Relaxed structures from a DFT study of the Ga vacancy at the Ga core of the 30° Shockley partial in GaP (F-43m)

They can include metastable forms and reference structures, such as a clean host or a free molecule. Learned potentials proposed many of the starting structures, and made any amorphous part.

The defect in the dipole's cell (Ga287P288, charge +1, net moment 2 μB), relaxed in r2SCAN:
575
Lattice="20.6184 -18.908 0.9328 19.5518 18.908 -0.8187 0 0 15.4207" pbc="T T T"
P 12.014 9.045 -0.34
Ga 27.625 9.815 -0.28
P 16.533 5.898 -0.172
Ga 25.439 6.674 -0.185
P 18.738 9.036 -0.158
P 25.411 9.029 -0.198
Ga 14.255 9.835 -0.232
Ga 20.966 9.816 -0.15
P 14.275 12.209 -0.219
P 21.071 2.742 -0.055
Ga 16.599 3.54 -0.104
Ga 23.285 3.529 -0.074
P 23.224 5.887 -0.136
Ga 18.765 6.676 -0.139
P 20.966 12.176 -0.123
Ga 16.521 12.98 -0.14
Ga 23.188 12.958 -0.148
P 16.578 15.344 -0.069
P 23.209 15.318 -0.08
Ga 18.822 16.138 -0.035
P 12.473 -0.444 0.143
Ga 14.63 0.396 0.058
Ga 21.191 0.385 0.057
Ga 12.494 -2.811 0.278
Ga 25.827 -2.75 0.251
P 28.168 -6.673 0.399
Ga 10.316 -6.063 0.448
P 30.427 -3.452 0.414
Ga 30.405 -5.841 0.491
P 10.347 -3.748 0.455
P 8.072 -6.749 0.567
Ga 5.862 -2.794 0.684
Ga 32.689 -2.693 0.814
P 5.902 -0.416 0.817
Ga 3.753 0.423 0.917
P 39.601 -0.4 1.03
Ga 37.386 0.404 1.071
P 4.057 2.771 1.148
P 32.841 -0.345 1.194
Ga 6.328 3.54 1.217
P 6.384 5.902 1.319
Ga 33.156 3.608 1.433
P 33.199 5.955 1.473
Ga 8.638 6.658 1.502
P 9.212 -0.605 1.615
P 10.986 2.694 1.627
P 30.947 2.883 1.618
Ga 28.761 6.712 1.609
P 28.747 9.061 1.628
Ga 10.893 9.856 1.563
Ga 13.214 3.529 1.737
P 13.162 5.891 1.662
P 26.558 5.903 1.735
Ga 15.399 6.681 1.738
P 15.382 9.046 1.709
Ga 24.3 9.811 1.739
P 17.726 2.748 1.849
Ga 26.611 3.544 1.8
P 19.885 5.889 1.798
Ga 22.108 6.671 1.791
P 22.079 9.03 1.775
Ga 17.619 9.824 1.765
P 17.632 12.188 1.79
P 24.293 12.168 1.763
Ga 19.864 12.971 1.812
P 28.871 -0.395 1.936
P 24.405 2.748 1.86
Ga 19.95 3.531 1.862
P 19.912 15.334 1.885
Ga 22.14 16.13 1.874
P 15.657 -0.4 2.038
P 22.321 -0.405 1.996
Ga 11.305 0.371 1.996
Ga 17.87 0.393 2.001
Ga 24.526 0.392 1.978
P 17.999 -16.141 2.103
Ga 20.227 -15.344 2.076
P 20.236 -3.544 2.114
Ga 15.781 -2.759 2.136
Ga 22.459 -2.762 2.123
P 20.292 -12.984 2.158
Ga 15.862 -12.179 2.216
Ga 22.525 -12.199 2.172
P 15.868 -9.825 2.242
P 22.548 -9.836 2.203
Ga 24.784 -9.056 2.249
Ga 18.089 -9.043 2.202
P 18.068 -6.685 2.188
P 24.777 -6.693 2.227
Ga 20.292 -5.902 2.176
P 13.575 -3.563 2.222
P 26.972 -3.541 2.216
Ga 30.927 0.625 2.242
Ga 13.614 -5.923 2.262
Ga 27.012 -5.903 2.299
Ga 9.19 -2.894 2.307
Ga 29.201 -2.713 2.262
P 29.279 -9.867 2.396
Ga 11.419 -9.078 2.368
P 11.406 -6.728 2.396
P 31.532 -6.669 2.449
Ga 6.958 -5.968 2.508
Ga 33.783 -5.911 2.641
P 6.973 -3.614 2.558
Ga 7.208 0.387 2.628
P 33.838 -3.546 2.715
Ga 36.101 -2.775 2.807
P 2.719 -0.408 2.845
Ga 0.52 0.405 2.889
P 36.327 -0.415 3
Ga 34.14 0.374 3.077
P 7.496 2.706 3.133
P 34.249 2.759 3.311
Ga 32.098 6.728 3.419
Ga 9.778 3.441 3.479
P 9.773 5.832 3.461
P 29.862 6.018 3.543
P 12.014 9.04 3.515
Ga 29.885 3.698 3.554
Ga 12.011 6.66 3.564
Ga 14.257 9.823 3.628
Ga 27.634 9.827 3.575
P 14.279 12.191 3.645
P 14.352 2.742 3.708
P 27.73 2.758 3.72
P 16.527 5.893 3.684
P 23.23 5.892 3.719
Ga 18.76 6.675 3.717
Ga 25.446 6.684 3.667
P 18.738 9.037 3.697
P 25.417 9.04 3.657
Ga 20.967 9.82 3.705
P 20.975 12.184 3.731
Ga 16.521 12.969 3.722
Ga 23.202 12.97 3.707
P 21.078 2.745 3.801
Ga 16.589 3.532 3.755
Ga 23.29 3.534 3.78
P 16.577 15.331 3.801
P 23.251 15.335 3.773
Ga 18.815 16.129 3.828
P 19.011 -0.4 3.925
P 25.612 -0.406 3.938
Ga 14.48 0.391 3.937
Ga 21.217 0.39 3.917
Ga 27.804 0.379 3.879
P 21.329 -16.138 3.996
Ga 16.904 -15.341 4.05
Ga 23.569 -15.342 4.014
Ga 19.119 -2.758 4.035
P 12.235 -0.419 4.041
P 16.963 -12.979 4.125
P 23.639 -12.982 4.102
Ga 19.186 -12.192 4.094
P 19.2 -9.831 4.126
Ga 21.428 -9.048 4.127
P 21.412 -6.688 4.112
Ga 16.956 -5.904 4.118
Ga 23.643 -5.91 4.139
P 23.589 -3.551 4.072
P 16.905 -3.547 4.061
Ga 12.442 -2.773 4.138
Ga 25.817 -2.759 4.109
Ga 25.883 -12.203 4.169
P 25.915 -9.835 4.19
Ga 14.761 -9.047 4.181
P 14.741 -6.694 4.174
P 28.171 -6.671 4.25
P 12.548 -9.841 4.265
Ga 28.159 -9.051 4.297
Ga 10.262 -5.904 4.312
Ga 30.411 -5.84 4.34
P 10.223 -3.513 4.325
P 30.44 -3.448 4.252
P 8.064 -6.726 4.423
Ga 5.933 -2.796 4.534
Ga 32.732 -2.738 4.646
P 6.175 -0.426 4.63
Ga 3.926 0.395 4.742
Ga 31.011 0.627 4.731
P 39.586 -0.409 4.911
P 33.067 -0.412 5.027
Ga 37.397 0.405 4.961
P 4.084 2.757 4.995
Ga 6.344 3.527 5.058
P 6.392 5.895 5.163
Ga 33.194 3.622 5.258
P 33.214 5.964 5.325
P 31 2.873 5.43
Ga 8.642 6.657 5.35
Ga 10.893 9.854 5.416
P 10.943 2.67 5.507
P 13.149 5.875 5.522
Ga 28.753 6.74 5.49
P 28.745 9.08 5.497
Ga 13.193 3.505 5.602
Ga 26.609 3.548 5.63
P 26.558 5.907 5.591
Ga 15.391 6.67 5.597
Ga 22.109 6.672 5.644
P 15.379 9.036 5.57
P 22.077 9.03 5.63
Ga 17.618 9.818 5.622
Ga 24.298 9.809 5.595
P 17.634 12.181 5.649
P 24.288 12.164 5.624
P 17.73 2.749 5.7
P 24.406 2.748 5.717
Ga 19.952 3.533 5.715
P 19.886 5.891 5.652
Ga 19.866 12.969 5.667
P 19.918 15.332 5.739
Ga 22.147 16.134 5.719
P 15.677 -0.404 5.838
P 29.084 -0.339 5.783
Ga 17.883 0.394 5.826
Ga 20.229 -15.338 5.935
P 22.321 -0.404 5.871
Ga 24.526 0.391 5.854
P 18.004 -16.137 5.959
P 20.294 -12.978 6.014
Ga 22.525 -12.189 6.029
P 18.069 -6.681 6.049
Ga 20.293 -5.901 6.035
P 13.579 -3.566 6.045
P 20.237 -3.542 5.977
Ga 15.784 -2.761 5.977
Ga 22.46 -2.761 5.983
Ga 11.176 0.362 6.045
Ga 15.876 -12.171 6.068
P 15.873 -9.818 6.101
P 22.552 -9.828 6.058
Ga 18.094 -9.039 6.059
Ga 24.789 -9.048 6.106
P 24.787 -6.683 6.081
Ga 13.619 -5.923 6.102
Ga 27.025 -5.891 6.15
P 26.999 -3.523 6.064
Ga 29.233 -2.685 6.1
P 29.28 -9.869 6.248
Ga 11.421 -9.075 6.191
P 11.409 -6.729 6.189
P 31.531 -6.671 6.303
Ga 6.953 -5.981 6.379
Ga 9.157 -2.891 6.375
Ga 33.784 -5.924 6.502
P 6.95 -3.631 6.454
P 33.838 -3.561 6.578
P 2.752 -0.402 6.647
Ga 36.098 -2.775 6.673
Ga 0.548 0.405 6.717
Ga 7.078 0.405 6.682
P 36.312 -0.41 6.888
Ga 34.135 0.433 6.944
P 7.459 2.734 7.01
P 9.153 -0.599 7.06
P 34.259 2.789 7.162
Ga 9.754 3.461 7.348
P 9.764 5.845 7.319
Ga 32.1 6.738 7.268
Ga 29.891 3.62 7.364
P 29.882 5.964 7.391
Ga 12.008 6.664 7.42
P 12.013 9.044 7.371
Ga 27.626 9.816 7.444
P 16.532 5.899 7.54
Ga 25.439 6.677 7.523
P 25.411 9.031 7.514
Ga 14.257 9.826 7.488
P 14.279 12.196 7.51
P 14.373 2.741 7.561
P 27.722 2.78 7.569
Ga 16.598 3.541 7.607
Ga 23.287 3.532 7.635
P 23.224 5.889 7.576
Ga 18.763 6.677 7.572
P 18.737 9.036 7.554
Ga 20.965 9.816 7.561
P 20.966 12.176 7.589
Ga 16.523 12.971 7.579
Ga 23.188 12.958 7.564
P 23.209 15.318 7.633
Ga 27.905 0.432 7.679
P 21.073 2.744 7.657
P 16.583 15.335 7.66
Ga 18.828 16.133 7.686
P 21.337 -16.138 7.848
P 18.98 -0.397 7.788
P 25.701 -0.395 7.779
Ga 14.628 0.396 7.769
Ga 21.198 0.387 7.78
Ga 16.924 -15.333 7.909
Ga 23.578 -15.344 7.861
P 16.89 -3.54 7.919
P 23.608 -3.54 7.926
Ga 19.108 -2.754 7.891
P 12.472 -0.444 7.854
P 16.969 -12.974 7.981
P 23.643 -12.983 7.95
Ga 19.192 -12.188 7.952
Ga 25.888 -12.212 8.019
P 19.207 -9.827 7.982
P 25.916 -9.841 8.043
Ga 14.753 -9.042 8.037
Ga 21.434 -9.043 7.984
P 14.727 -6.686 8.032
P 21.422 -6.683 7.968
Ga 16.947 -5.899 7.975
Ga 23.653 -5.902 7.994
Ga 12.494 -2.81 7.989
Ga 25.841 -2.753 7.959
P 12.531 -9.818 8.12
P 28.168 -6.676 8.105
P 30.423 -3.462 8.106
Ga 28.158 -9.057 8.151
Ga 10.317 -6.062 8.161
Ga 30.407 -5.855 8.197
P 10.347 -3.747 8.167
P 8.073 -6.749 8.284
Ga 5.862 -2.795 8.396
Ga 32.698 -2.769 8.492
P 5.902 -0.416 8.531
Ga 3.753 0.422 8.634
P 32.973 -0.408 8.825
P 39.624 -0.405 8.767
Ga 37.421 0.405 8.822
P 4.056 2.771 8.861
Ga 6.327 3.54 8.928
P 6.383 5.903 9.03
Ga 33.22 3.624 9.122
P 33.21 5.964 9.176
Ga 8.638 6.658 9.213
P 9.212 -0.605 9.325
Ga 30.996 0.632 9.278
P 10.985 2.695 9.337
P 30.993 2.915 9.317
Ga 28.77 6.699 9.346
Ga 10.892 9.855 9.274
Ga 13.213 3.529 9.447
P 13.161 5.892 9.373
P 26.56 5.907 9.445
P 15.383 9.043 9.428
P 28.752 9.051 9.354
Ga 26.606 3.553 9.498
P 19.884 5.89 9.508
Ga 15.399 6.679 9.453
Ga 22.107 6.673 9.501
P 22.078 9.03 9.485
Ga 17.619 9.822 9.479
Ga 24.299 9.811 9.45
P 17.633 12.185 9.508
P 24.294 12.168 9.474
Ga 19.865 12.969 9.527
P 17.725 2.748 9.558
P 24.409 2.747 9.567
Ga 19.948 3.532 9.571
P 19.913 15.331 9.604
Ga 22.141 16.129 9.589
P 15.654 -0.4 9.749
P 22.355 -0.399 9.711
P 28.992 -0.382 9.701
Ga 11.304 0.371 9.706
Ga 17.865 0.393 9.711
Ga 24.575 0.393 9.697
P 18.01 -16.138 9.82
Ga 20.237 -15.341 9.792
P 20.244 -3.539 9.826
Ga 15.78 -2.759 9.847
Ga 22.47 -2.757 9.834
P 20.297 -12.98 9.871
Ga 15.877 -12.173 9.923
Ga 22.53 -12.195 9.884
P 22.553 -9.831 9.914
Ga 18.094 -9.038 9.912
P 18.073 -6.681 9.899
P 24.786 -6.684 9.937
Ga 20.297 -5.898 9.887
P 13.575 -3.564 9.934
P 26.995 -3.527 9.926
P 15.873 -9.82 9.951
Ga 24.789 -9.05 9.96
Ga 13.614 -5.923 9.974
Ga 27.024 -5.896 10.008
Ga 9.19 -2.893 10.017
Ga 29.242 -2.741 9.988
P 29.278 -9.867 10.108
Ga 11.42 -9.08 10.082
P 11.406 -6.731 10.109
P 31.527 -6.669 10.163
Ga 6.958 -5.966 10.222
P 6.974 -3.614 10.27
Ga 7.21 0.388 10.338
Ga 33.774 -5.905 10.36
P 33.816 -3.532 10.441
Ga 36.083 -2.771 10.522
P 2.722 -0.409 10.567
Ga 0.524 0.405 10.62
P 36.266 -0.404 10.719
Ga 34.067 0.418 10.848
P 7.498 2.707 10.843
P 34.249 2.783 11.031
Ga 32.099 6.706 11.134
Ga 9.778 3.442 11.19
P 9.773 5.833 11.172
P 12.013 9.043 11.227
Ga 29.898 3.581 11.334
P 29.884 5.934 11.261
Ga 12.012 6.662 11.275
Ga 14.253 9.832 11.342
Ga 27.635 9.825 11.29
P 14.351 2.741 11.418
P 27.708 2.779 11.428
P 16.527 5.891 11.396
P 23.228 5.891 11.428
Ga 18.76 6.674 11.428
Ga 25.443 6.682 11.379
P 18.739 9.035 11.409
P 25.417 9.038 11.367
Ga 20.968 9.819 11.416
P 14.271 12.205 11.363
P 20.978 12.181 11.443
Ga 16.515 12.977 11.434
Ga 23.203 12.968 11.418
P 21.077 2.745 11.507
Ga 16.588 3.53 11.466
Ga 23.289 3.534 11.488
P 16.563 15.341 11.516
P 23.254 15.333 11.485
Ga 18.805 16.132 11.54
P 19.01 -0.402 11.63
Ga 14.477 0.391 11.647
Ga 21.217 0.388 11.617
P 21.33 -16.137 11.715
Ga 23.57 -15.341 11.729
Ga 19.118 -2.759 11.743
P 25.702 -0.39 11.653
Ga 27.919 0.444 11.655
Ga 16.914 -15.336 11.767
P 16.963 -12.977 11.838
P 23.64 -12.98 11.815
Ga 19.188 -12.188 11.807
P 19.203 -9.827 11.837
Ga 21.433 -9.043 11.838
P 21.42 -6.681 11.823
Ga 16.955 -5.908 11.828
P 16.904 -3.55 11.771
P 23.608 -3.537 11.783
Ga 12.441 -2.774 11.848
Ga 25.843 -2.746 11.825
P 12.233 -0.42 11.751
Ga 25.883 -12.202 11.881
P 25.915 -9.834 11.901
Ga 14.758 -9.057 11.893
P 14.739 -6.702 11.885
Ga 23.654 -5.9 11.85
P 12.545 -9.858 11.975
Ga 28.158 -9.051 12.009
P 28.168 -6.671 11.963
Ga 10.261 -5.906 12.024
P 10.223 -3.515 12.036
P 30.426 -3.458 11.983
P 8.064 -6.728 12.136
Ga 30.405 -5.847 12.06
Ga 5.934 -2.794 12.245
Ga 32.678 -2.653 12.348
P 6.181 -0.425 12.341
Ga 3.933 0.395 12.456
P 39.547 -0.405 12.625
P 32.782 -0.285 12.672
Ga 37.341 0.404 12.687
P 4.088 2.758 12.707
Ga 6.346 3.529 12.768
P 6.394 5.896 12.874
Ga 33.123 3.563 12.989
P 33.187 5.924 13.042
Ga 8.643 6.659 13.061
Ga 10.894 9.858 13.129
P 30.974 2.647 13.164
P 10.944 2.671 13.217
P 13.15 5.875 13.232
Ga 28.766 6.706 13.198
P 28.748 9.055 13.2
Ga 13.194 3.506 13.312
P 26.556 5.905 13.3
Ga 15.391 6.671 13.307
P 15.38 9.038 13.278
P 22.077 9.028 13.34
Ga 17.618 9.82 13.331
Ga 24.297 9.807 13.305
P 24.288 12.162 13.334
P 17.73 2.747 13.409
P 24.397 2.745 13.422
Ga 19.952 3.531 13.423
Ga 26.598 3.549 13.364
P 19.886 5.889 13.362
Ga 22.108 6.67 13.355
P 17.634 12.183 13.356
Ga 19.866 12.97 13.376
P 19.918 15.333 13.445
Ga 22.146 16.135 13.426
P 15.675 -0.406 13.546
Ga 17.88 0.392 13.531
Ga 24.526 0.388 13.544
Ga 20.222 -15.339 13.65
P 22.319 -0.406 13.563
P 29.112 -0.278 13.566
P 17.992 -16.139 13.68
P 20.291 -12.978 13.727
Ga 22.524 -12.187 13.74
Ga 20.29 -5.905 13.744
P 20.236 -3.545 13.685
Ga 15.782 -2.764 13.686
Ga 22.46 -2.762 13.689
Ga 15.856 -12.197 13.783
P 15.862 -9.837 13.813
P 22.554 -9.824 13.769
Ga 18.085 -9.049 13.77
Ga 24.793 -9.042 13.817
P 18.065 -6.689 13.759
P 24.794 -6.672 13.793
Ga 13.617 -5.928 13.812
P 13.577 -3.569 13.755
P 27.015 -3.496 13.783
Ga 29.265 -2.64 13.846
Ga 11.177 0.362 13.756
Ga 11.419 -9.086 13.902
P 11.408 -6.737 13.899
Ga 27.036 -5.877 13.866
P 29.281 -9.867 13.96
P 31.526 -6.667 14.018
Ga 6.952 -5.978 14.087
Ga 9.158 -2.891 14.085
Ga 33.766 -5.879 14.205
P 6.951 -3.63 14.163
P 33.8 -3.497 14.285
Ga 36.065 -2.75 14.377
P 2.748 -0.401 14.351
Ga 0.541 0.405 14.417
Ga 7.082 0.406 14.391
P 36.169 -0.382 14.58
Ga 33.922 0.445 14.656
P 7.461 2.735 14.72
P 9.156 -0.599 14.771
P 34.221 2.789 14.895
P 9.766 5.846 15.03
Ga 32.083 6.719 14.986
Ga 9.756 3.462 15.059
Ga 29.903 3.542 15.073
P 29.878 5.916 15.092
Ga 12.009 6.665 15.131
P 14.375 2.741 15.271
P 27.702 2.768 15.286
Ga 27.839 0.411 15.395
P 18.975 -0.4 15.491
P 25.637 -0.4 15.481
P 21.336 -16.139 15.557
Ga 16.892 -15.341 15.623
Ga 23.577 -15.344 15.57
P 16.888 -3.544 15.627
P 23.597 -3.546 15.635
Ga 19.105 -2.757 15.599
P 16.957 -12.981 15.696
P 23.642 -12.983 15.66
Ga 19.181 -12.193 15.662
Ga 25.888 -12.211 15.728
P 19.201 -9.832 15.692
Ga 14.747 -9.052 15.748
Ga 21.429 -9.048 15.694
P 14.724 -6.694 15.742
P 21.416 -6.687 15.677
Ga 16.943 -5.904 15.684
Ga 23.648 -5.906 15.705
P 12.525 -9.832 15.83
P 25.916 -9.841 15.754
Ga 28.158 -9.054 15.862
